Formula	Case	Method	Remark	Result
Si–Si bond oxidation in SiH2(SiH3)-SiH3 (Si cluster model) by aqueous HO2⁻	3 additional explicit water molecules, 1 M etchant, stepwise oxidation	DLPNO-CCSD(T)/CBS//B3LYP-D4 plus ωB97M-V/SMD solvation	this method missed its lab check; the change with temperature is unreliable	log10 of the per-bond transition state theory rate in s⁻¹ at 80 °C in 1 M etchant 5.4
gas-phase EI fragmentation pathway ScCl3(OH2) + e⁻ → ScCl2(OH2) + Cl⁺ + 2e⁻	-	CCSD(T)//ωB97X-D3(BJ)	not checked against measurements	E_th (thermochemical, 0 K) 18.28 eV
bare Ru(0001)	reaction Hf(NMe2)4 → C8H23HfN4* + H* (by C-H scission; Hf(NMe2)4 = tetrakis(dimethylamido)hafnium) at a full inhibitor layer of ethanol (bound by EtOH → C2H5O* + ½ H2; 5.7 per nm²), less one molecule per cell,, 1.57 nm² cell, gas at 10 Pa	transition-state theory on rev-vdW-DF2//r²SCAN+rVV10	not checked against measurements; an unconfirmed saddle; assumes that the H is carried off; the inhibitors move aside, over an unknown barrier; with estimated vibrations	lg(r_net / s⁻¹) per site, competing pathways excluded, T = 150 °C -9.3; lg(r_net / s⁻¹) per site, competing pathways excluded, T = 250 °C -8.8; lg(r_net / s⁻¹) per site, competing pathways excluded, T = 350 °C -8.5
amorphous Al2O3 surface with an F coverage of 7.2 nm⁻²	reaction Al* + F* + Al(CH3)3(g) → Al(CH3)* + AlF(CH3)2(g) at a top Al atom (originally bonded to 2 O and 2 F), A = 1.11 nm² per surface cell	HSE06-D3(BJ)//r²SCAN+rVV10	not checked against measurements; one patch of a glass that a learned potential made; the surface is metastable, as it has a lower form	ΔE of ligand uptake -0.29 eV
gaseous HOCO	name: hydroxyformyl radical	ωB97M-V//ωB97X-D3(BJ)	-	O 2p contribution to the orbital occupied by the extra electron at the optimized anion geometry 37 %; C 2p contribution to the orbital occupied by the extra electron at the optimized anion geometry 25 %; C 2s contribution to the orbital occupied by the extra electron at the optimized anion geometry 22 %; H 1s contribution to the orbital occupied by the extra electron at the optimized anion geometry 7 %; excess-electron MO fraction outside the free atoms' occupied AO shells (optimized anion) 7 %; rms radius of the anion orbital holding the extra electron after geometry relaxation 1.6 Å
gas-phase dissociation InCl(NMe3) → InCl + NMe3	-	CCSD(T)//ωB97X-D3(BJ)	not checked against measurements	BDE(0 K) 0.62 eV
Si-Si bond cleavage in Si(SiH3)F2-SiH3 (a cluster model of silicon) by HF in aqueous solution	extra explicit waters: 6, etchant: 1 M, mechanism: associative	r²SCAN-D4/SMD//B3LYP-D4	this method missed its lab check; in ωB97M-V/SMD it lies below a neighboring minimum, so is no barrier from that side	free energy of the third transition state (2 hydrogen transfers) relative to the isolated reactants at 25 °C 56.0 kJ/mol
NbO(OH)2 → Nb(OH)2 + O (gas phase)	-	ωB97M-V//ωB97X-D3(BJ)	not checked against measurements	BDE(0 K) 7.20 eV